{"compound": "IGZO (InGaZnO4)", "space_group": "#10", "system": "vacancy-Al pair (VZn–AlGa), Ga and Zn ordered in rows, charge -1, spin 1/2, about C1 symmetry, nucleus: O with 2 Ga at 1.87 to 2.15 Å and 2 Zn at 2.00 to 2.03 Å, 2.54 Å from the atom with the most spin", "method": "DD-PBE0 on HSE06 geometries", "remark": "this charge is never the stable one", "isotropic hyperfine interaction with the oxygen-17 nucleus [MHz]": -10.2, "uniaxial hyperfine constant b of the oxygen-17 nucleus (A∥ = a + 2b) [MHz]": -12.6, "¹⁷O quadrupolar coupling constant C_Q [MHz]": -2.74, "Voronoi atomic spin population ρ [electrons]": 0.069}
{"compound": "amorphous Si42C10O64 cell representing H-free SiOC with 9 at.% C", "system": "one Kr atom, site of lowest insertion energy in one supercell, nearest atom of the unperturbed glass 3.48 Å from its center, tightest contact Kr–O 3.49 Å, thermal motion neglected", "method": "r²SCAN+rVV10", "remark": "the glass is a bond-switching model", "q_Bader(Kr) [e]": 0.01, "maximum displacement magnitude among the glass matrix atoms [Å]": 0.01, "distortion energy of the glass matrix [eV]": 0.00}
{"compound": "elementary step *HI → *H + *I on the Si-terminated tetragonal MoSi2(112) surface", "method": "harmonic transition-state theory on rev-vdW-DF2", "remark": "this method missed its lab check on barriers", "log10 of the rate constant of the forward reaction in s⁻¹ at 200 °C": 12.0, "log10 of the rate constant of the forward reaction in s⁻¹ at 300 °C": 12.0, "log10 of the rate constant of the forward reaction in s⁻¹ at 400 °C": 12.0, "log10 k_b (s⁻¹ per site, unit coverages) at 300 °C": -2.5, "log10 of the reaction probability per gas-surface collision at 300 °C": -0.3}
{"compound": "amorphous HfO2 with 6.7 OH/nm²", "system": "reaction [C4H10O3Si]H* + HfCp(NMe2)3 → [C4H10O3Si]Hf(C5H5)(NMe2)2* + HNMe2 (HfCp(NMe2)3 = (cyclopentadienyl)tris(dimethylamido)hafnium) at a full inhibitor layer of butyltrihydroxysilane (bound by Si(nBu)(OH)3 + OH* → SiC4H11O3* + H2O; 4.2 per nm²), less one molecule per cell,, simulation cell cross-section 1.19 nm²", "method": "rev-vdW-DF2//r²SCAN+rVV10", "remark": "not checked against measurements; an unconfirmed saddle; one patch of a glass that a learned potential made; the reference layer relaxed to a lower form", "ΔE‡ relative to the separated reactants [eV]": -0.61, "E_TS − E_IS, with the adsorbed state as initial state (IS) [eV]": 0.17}
{"compound": "bare TiN (100) substrate", "system": "N atom (bonded to N and C, and to Ti of the surface) of intact adsorbed benzotriazole, surface coverage 0.86 nm⁻²", "method": "r²SCAN on r²SCAN+rVV10 geometries", "Bader atomic charge q(N) in the electronic ground state [e]": -0.79, "final-state partial charge on N from Bader analysis, including the charge of the core hole [e]": -0.90, "ΔN_Bader of the adsorbate (core-hole state minus ground state, overestimates charge transfer)": 0.95}
{"compound": "Si(111):H (1 H per top Si)", "system": "etch step (*Si)2Si(OH)2 + H2O(g) → (*Si)Si(OH)3 + *SiH (H2O breaking the Si-Si back bond; once the site has reacted with 1 H2O), supercell cross-section 1.15 nm²", "method": "HSE06-D3(BJ)//r²SCAN+rVV10 with a ωB97M-V cluster correction", "remark": "not checked against measurements", "ΔE_ads prior to reaction (< 0 when bound) [eV]": -0.43, "product energy relative to the separated reactants [eV]": -0.80}
{"compound": "imidazole adsorbed on W(110), with half a layer of O in threefold hollows (2×1)", "system": "coverage 0.88 per nm², reacted: split into C3H3N2 (on W) and H (on W), 1 C-H bond opened", "method": "vdW-DF2", "remark": "not checked against measurements; other products may be lower", "reaction energy for chemisorption from the gas, with reaction at the surface (negative = exothermic) [eV]": -1.35}
{"compound": "sinoite (disilicon dinitride oxide)", "system": "vacancy-F pair (VSi–FO), charge -2, spin 1/2, about C1 symmetry, nucleus: Si with 1 O at 1.63 Å and 3 N at 1.68 to 1.76 Å, 1.68 Å from the atom with the most spin, mean of 2 alike", "method": "DD-PBE0 on HSE06 geometries", "Voronoi atomic spin population ρ [electrons]": 0.007}
{"compound": "clean Mo(110) surface", "system": "reaction MoO2Cl2 → MoO2Cl* + Cl* at a full inhibitor layer of diethyl sulfide (bound by Et2S → C2H5S* + C2H5*; 2.6 per nm²), less one molecule per cell,, lateral cell area 1.54 nm², under 10 Pa of gas", "method": "transition-state theory on r²SCAN+rVV10", "remark": "not checked against measurements; an upper limit; the reference layer relaxed to a lower form; with estimated vibrations", "common logarithm of the net per-site reaction rate in s⁻¹ at 250 °C, competition from other reactions ignored": 4.2, "common logarithm of the net per-site reaction rate in s⁻¹ at 400 °C, competition from other reactions ignored": 4.2, "common logarithm of the net per-site reaction rate in s⁻¹ at 550 °C, competition from other reactions ignored": 4.1}
{"compound": "α-Al2O3", "space_group": "R-3c", "system": "Si on Al's site next to interstitial H, charge 0, atom: O with 1 Si at 1.75 Å and 3 Al at 1.91 to 2.05 Å, 1.8 Å from the defect", "method": "HSE06 ΔSCF on r²SCAN geometries", "remark": "such values missed their lab check", "O 1s core-level binding energy shift from the defect-free crystal [eV]": 0.89}
{"compound": "clean Ru(0001) surface", "system": "reaction [C4H7O2]* + HfCp(NMe2)3 → NMe2* + [C4H7O2]Hf(C5H5)(NMe2)2* (HfCp(NMe2)3 = (cyclopentadienyl)tris(dimethylamido)hafnium) at a full inhibitor layer of butanoic acid (bound by nPrCOOH → C4H7O2* + ½ H2; 6.3 per nm²), simulation cell cross-section 1.57 nm²", "method": "optB88-vdW//r²SCAN+rVV10", "remark": "not checked against measurements; a surface atom is drawn up, over an unknown barrier; from a constrained structure, not a true saddle; its electronic state is in doubt", "ΔE‡ relative to the separated reactants [eV]": 11.28, "E_TS − E_IS, with the adsorbed state as initial state (IS) [eV]": 12.09}
{"compound": "wurtzite AlN", "space_group": "P63mc", "system": "C on Al's site, charge +2, spin 1/2, about Cs symmetry, nucleus: N with 3 Al at 1.88 to 1.90 Å, with the most spin", "method": "PBEsol on HSE06 geometries", "isotropic part of the nitrogen-14 hyperfine tensor [MHz]": 18.5, "¹⁴N dipolar HFCC A_dip (A∥ = A_iso + 2A_dip) [MHz]": 32.4, "e²Qq/h (¹⁴N) [MHz]": 5.07, "Voronoi atomic spin population ρ [electrons]": 0.719}